crystal; space group; system; method; remark; result
Y2ZnAl; P4/mmm; (110) surface, 5.0 Å film; N12; doubtful; density of states within about 0.2 eV of the Fermi level 1.145 states/eV per atom
monoclinic Mo3WS6; Pm; -; GFN1-xTB (tight binding); doubtful: it relaxed to a cell whose proportions differ from the given one's by over 8%; "density of states within about 0.4 eV of the Fermi level 0.455 states/eV per atom; energy of mixing from Mo2S3 and W2S3 in the P21/m structure -30.10 meV/atom"
cubic Zr4Au4AlGa3; P-43m; -; MACE-MPA-0 (machine-learned potential); -; "longitudinal speed of sound in a polycrystal 4.153 km/s; transverse speed of sound in a polycrystal 2.006 km/s; elastic Debye temperature 243.2 K"
monoclinic SnGe3Si6; Cm; neutral Si vacancy defect (Vac_Si) (site 5 of 6), supercell of 30 atoms; HSE; doubtful: the moment doesn't fit the electron count, so bands are partly filled on this k-mesh; "calculated gap between filled and empty levels 0.000 eV; net spin moment of the cell 1 μB; largest spin moment on one atom 0.072 μB"
tetragonal TaNbMo2; P4/mmm; -; GGA-PBEsol; -; formation energy -0.16 eV per atom
trigonal Co2Ni2Cu (10-10) surface; P-3m1; 8.5-Å-thick slab; DFT-LDA; doubtful: it includes the strain energy of another functional's geometry; surface energy 3.53 J/m²
Au7Al3; P63mc; neutral Au vacancy (7-fold site), 40-atom cell; GGA-PBEsol; -; density of states within about 0.4 eV of the Fermi level 0.290 states/eV per atom
cubic RhAsS (110) surface; P213; 12.2-Å-thick slab; GGA-PBEsol; -; surface energy 1.74 J/m²
orthorhombic In3AlAsSb3; Pmm2; -; r²SCAN; -; "calculated widest gap near the Fermi level 0.217 eV; calculated gap between filled and empty levels 0.217 eV"
trigonal Ba3CaFe2O9; P-3m1; substitutional Al on the Fe site (Al_Fe), 1 in every 4 substituted; r²SCAN; -; "lattice constant a 5.669 Å; lattice constant c 7.122 Å; mean distance from the doped site to its 6 nearest neighbours 1.935 Å; change in volume per atom 0.723 %"
trigonal Ga5AlP3As3; P3m1; substitutional Hg on the Ga site (Hg_Ga) (site 1 of 5), 1 in every 15 substituted; GGA-PBEsol; -; substitution energy 1.49 eV
WFe5Al4; P4/mmm; (101) surface, 5.6 Å film; HSE; -; "density of states within about 0.2 eV of the Fermi level 0.232 states/eV per atom; spin polarisation near the Fermi level 16.61 %; largest spin moment on one atom 3.017 μB"
WCo3; -; (100) film, about 8 Å thick ({0001} on the underlying hexagonal axes); HISS; -; net magnetic moment 1.06 μB per atom
Mo2Ru3Ni; P-6m2; (11-20) surface, 5.4 Å film; DFT-LDA; doubtful: it includes the strain energy of another functional's geometry; surface energy 3.32 J/m²
Ti2CGe MAX phase; P63/mmc; neutral Ti vacancy defect (Vac_Ti), supercell of 32 atoms; r²SCAN; -; density of states within about 0.4 eV of the Fermi level 0.352 states/eV per atom
V2Ti2MoC5; R3m; neutral Ti-on-V antisite (site 2 of 2), 40-atom cell; r²SCAN+SOC; doubtful: the cells may differ in a second way, such as a distortion that only some of them made, so their differences needn't come from the stated change; density of states within about 0.4 eV of the Fermi level 0.361 states/eV per atom
hexagonal Cr4GeC2As; P-6m2; -; HSE; -; calculated band gap 0.00 eV
orthorhombic MgZn6Ga2; Immm; neutral Ga self-interstitial (Ga_i), supercell of 27 atoms; r²SCAN; -; largest shift of a host atom 1.344 Å
monoclinic Sc4Ag2ZnCd; C2/m; -; GGA-PBEsol; -; formation energy -0.32 eV per atom
Pb2TaRuO6; R-3; -; GGA-PBEsol; -; formation energy -1.68 eV per atom
tetragonal BaNb5O8; P4/m; -; PBEsol+DMFT; -; "largest lasting moment of a d shell in the paramagnet 0.056 μB; largest instantaneous moment of a d shell 1.541 μB"
trigonal Zr3PtNiAuZn3; P3; substitutional Sc on the Zr site (Sc_Zr), 1 in every 9 substituted; GGA-PBEsol; -; density of states within about 0.4 eV of the Fermi level 0.615 states/eV per atom
trigonal TaSn2S4Se2; P-3m1; substitutional Al on the Sn site (Al_Sn), 1 in every 8 substituted; MS-B86bl; -; density of states within about 0.4 eV of the Fermi level 0.327 states/eV per atom
six-layer hexagonal BaRuO3; -; -; DFT-LDA; -; density of states within about 0.4 eV of the Fermi level 0.668 states/eV per atom
hexagonal CeGa2 (11-20) surface; P6/mmm; 4.2-Å-thick slab; BLYP+SOC; -; net magnetic moment 0.51 μB per atom
triclinic MoSiC2; P1; neutral Si vacancy defect (Vac_Si) (site 1 of 3), supercell of 24 atoms; r²SCAN; -; density of states within about 0.4 eV of the Fermi level 0.414 states/eV per atom
WRh2; I41/amd; -; r²SCAN+SOC; doubtful: it includes the strain energy of another functional's geometry; formation energy -0.17 eV per atom
rhombohedral Mg2Zn5STe6; R3m; neutral Te vacancy defect (Vac_Te) (site 2 of 6), 42-atom supercell, elemental reference states; PET-OMAD-S (machine-learned potential); -; formation energy 2.58 eV
TiRh4Al5; P4/mmm; (110) surface, 8.3 Å film; r²SCAN+SOC; -; density of states within about 0.2 eV of the Fermi level 0.496 states/eV per atom
ZrSnTe4; Imma; neutral Te vacancy (next to 2 Sn and 1 Zr), 24-atom cell; r²SCAN+SOC; -; density of states within about 0.4 eV of the Fermi level 0.360 states/eV per atom
La4AgZn2Al; R-3m; (10-10) surface, 7.6 Å film; GGA-PBEsol; -; surface energy 1.06 J/m²
monoclinic WMoSTe3; Cm; substitutional Sb on the Te site (Sb_Te) (site 1 of 3), 1 in every 12 substituted; rVV10; doubtful: it relaxed to a cell whose proportions differ from the given one's by over 8%; "net spin moment of the cell 0.558 μB; largest spin moment on one atom 0.074 μB"